Simulation summary

[LAK] aluminum sulfide AlS, sheet: electron affinity = 3.29 eV
[WC] GeSe, sheet: electron affinity = 3.49 eV
[DFT (LDA)] Hf3TiSSe7, sheet, +4% in-plane biaxial strain: electron affinity = 5.59 eV
[PW91] BiSb3Se6, sheet: electron affinity = 4.93 eV